Simulation summary

At the HSE06 hybrid DFT level, Cl on C's site in 4H-SiC in P63mc (4H polytype, charge 0, spin 1/2, on the hexagonal site of C, about Cs symmetry, nucleus: C with 4 Si at 1.83 to 1.90 Å, 1.83 Å from the atom with the most spin) shows an A_iso(¹³C) of 22.1 MHz, a dipolar part of the ¹³C hyperfine interaction, (A∥ − A_iso)/2 of 2.63 MHz, a Voronoi spin population of the atom of 0.034 electrons, a N_s↑ − N_s↓ in the atom's PAW sphere of 0.003 electrons and a net p-electron spin within the atom's projector augmented-wave sphere of 0.007 electrons.